[PET-MAD-S 1.6+D3(BJ) (machine-learned potential)] monoclinic AgCuGa2Te3S in Cm, (001) plane strained biaxially by -1.5%: energy relative to the unstrained cell = 2.227 meV/atom, mean in-plane stress, positive in tension = -0.924 GPa
[SevenNet-0 (machine-learned potential)] monoclinic ordered Ga0.4Al0.6As in Cm, -1.6% axial strain in the [100] direction: energy relative to the unstrained cell = 1.770 meV/atom, uniaxial stress, positive in tension = -1.495 GPa
[PET-OMAD-S+D3(BJ) (machine-learned potential)] rhombohedral AuIrS2 in R-3m, under uniaxial strain of +2% in the [0001] direction, other dimensions fixed: energy relative to the unstrained cell = 7.478 meV/atom, uniaxial stress, positive in tension = 6.412 GPa
[DFT (r2SCAN)] Pb5S2Se3 in I4/mmm, -1.5% biaxial strain in the (001) plane: energy relative to the unstrained cell = 6.040 meV/atom, mean in-plane stress, positive in tension = -2.369 GPa
[HISS] rhombohedral Al5P3BiSb in R3m, under +5.4% shear between [1-100] and [0001]: energy relative to the unstrained cell = 7.650 meV/atom, shear stress = 1.866 GPa
[r2SCAN+SOC] tetragonal SrCuTeF in P4/nmm, under uniaxial strain of +2.4% in the [100] direction, other dimensions fixed: energy relative to the unstrained cell = 4.080 meV/atom, uniaxial stress, positive in tension = 2.569 GPa
[DFT-PBEsol] rhombohedral strontium orthovanadate in R-3m, +3% equibiaxial strain in (10-10), other strain components zero: energy relative to the unstrained cell = 16.26 meV/atom, mean in-plane stress, positive in tension = 5.710 GPa
[vdW-DF-cx] Cs2ZrCl6 in P-3m1, +1% uniaxial strain along [1-100]: energy relative to the unstrained cell = 0.157 meV/atom, uniaxial stress, positive in tension = 0.275 GPa
[CHGNet 0.3.0 (machine-learned potential)] D1a WNi4, +2% axial strain in the [100] direction: energy relative to the unstrained cell = 1.597 meV/atom, uniaxial stress, positive in tension = 2.407 GPa
[r2SCAN+rVV10] monoclinic AlSiTe3 in C2/m, +1.5% equibiaxial strain in (001), other strain components zero: energy relative to the unstrained cell = 5.177 meV/atom, mean in-plane stress, positive in tension = 1.822 GPa
[DFT (r2SCAN)] HP-bismuth(III) oxide, (0001) plane strained biaxially by -1.6%: energy relative to the unstrained cell = 3.206 meV/atom, mean in-plane stress, positive in tension = -2.100 GPa
[r2SCAN+D3(BJ)] trigonal InSiS3 in P-31m, (0001) plane strained biaxially by +0.5%: energy relative to the unstrained cell = 0.557 meV/atom, mean in-plane stress, positive in tension = 0.813 GPa